GeTi2SnO8 in R3m was studied in AM05 (remark: doubtful: it includes the strain energy of another functional's geometry), where its energy of mixing from GeTi3O8 and GeSn3O8 in the R3m structure equals -11.21 meV/atom.